DFT results

| Formula | Symmetry | Case | Method | Remark | Result |
|---|---|---|---|---|---|
| otherwise clean GaN(10-10) surface | - | reaction H* + H* → H2(g) (recombinative desorption) at two bonded surface atoms (Sc-H and N-H), 1.32 nm² simulation cell | r2SCAN+rVV10 | not checked against measurements | E_rxn to fully separated products 0.83 eV; energy change of reaction up to the adsorbed products 0.55 eV; ΔE_des of the gaseous product 0.28 eV |
| the aqueous oxidation of the Si-Si bond of SiF3-SiH3 (a cluster model of silicon) by ClO⁻ | - | 3 further explicit waters, etchant at 1 mol/L, a second alternative to the lowest path found, multistep oxidation | ωB97M-V/SMD//B3LYP-D4 | this method missed its lab check; rough, as a constrained structure stands in for a saddle; only the oxidant's O transfer was searched, and its Cl transfer may be much faster | Gibbs free energy barrier at 25 °C (largest rise from the reactants or any preceding minimum) 64.2 kJ mol⁻¹ |
| Al₇BN₈ | Cm | palladium at the boron position, ordered alloy | DD-RSH-CAM | - | spectral width of the emission at T = 300 K (h⁺ capture, initial q = -2) 0.57 eV |
| alpha-gallium sesquioxide | - | cerium at the gallium position | DD-RSH-CAM | a further charge may be stable; not checked against measurements | lowest value of q among the stable charge states 0.00 e |
| β-Si₃N₄(0001) with 6.0 NH₂/nm² and 6.0 NH/nm² | - | band of the wag of NH2 bonded to Hf and Si (the highest in wavenumber of 3 such; one mode per cell) at the reacting site after the step N-HfCl3* + N2H4 → N-HfCl2(NHNH2)* + HCl (earlier: HfCl4 binds at N-H and loses Cl as HCl), slab model with a cell area of 1.5 nm² | r2SCAN+rVV10 | not checked against measurements; the product may have lower forms | IR intensity per cell with the field normal to the surface 32 km/mol |
| α-Al2O3 | R-3c | Se on O's site, charge +1, spin 1/2, about C2 symmetry, nucleus: Al with 5 O at 1.76 to 2.12 Å and 1 Se at 2.33 Å, 2.33 Å from the atom with the most spin, mean of 2 alike | DD-PBE0 on HSE06 geometries | this charge is never the stable one; the isotropic part lacks core polarization | isotropic hyperfine parameter a for ²⁷Al 9.36 MHz; ²⁷Al anisotropic hyperfine constant b (A∥ = a + 2b) 3.56 MHz |
| amorphous Ga-Zn-O with Ga:Zn = 5:1 | - | O atom (bonded to 3 Ga; 2.76 Å from the defect) at interstitial H (charge -1; as H on metal; nearest metals Zn at 1.6 Å, Ga at 1.8 Å, Ga at 2.7 Å, Ga at 2.8 Å and Ga at 2.8 Å) | LAK on r2SCAN geometries | such values missed their lab check; a learned potential made the glass; usually not the lowest form at this charge | ¹⁷O quadrupole coupling C_Q (eQV_zz/h) 5.68 MHz |
| 3C-carborundum | F-43m | nickel at the silicon position, 3C polytype, charge 0, spin 1, about Cs symmetry, nucleus: C with 4 Si at 1.88 to 1.89 Å, 4.76 Å from the atom with the most spin, mean of 2 alike | r2SCAN on HSE06 geometries | - | atomic spin population (Voronoi partitioning) 0.020 electrons |